Simulation summary

1. the aqueous cleavage of the Si-C bond of Si(OH)3-CH3 (a cluster model of a low-k organosilicate) by HF2⁻, 1 further explicit water, etchant at 1 mol/L, associative path: r2SCAN-D4/SMD//B3LYP-D4 (remark: this method missed its lab check; B3LYP-D4 and ωB97M-V disagree, so the saddle may be misplaced; with so few waters the barrier may be far off) Gibbs energy barrier at 25 °C (largest rise from the reactants or any minimum reached first) 135.2 kJ/mol, log10 of the Eyring rate per bond in s⁻¹ (25 °C, 1 mol/L of etchant) -10.9